SbICl$_{6}$ (space group C2/m) | optB86b-vdW | interchain binding energy 116 meV/Å | formation energy of a single chain from the most stable bulk polymorph 172 meV/Å
SbI$_{5}$Cl$_{4}$ (space group P1) | optB86b-vdW | interchain binding energy 110 meV/Å | formation energy of a single chain from the most stable bulk polymorph 130 meV/Å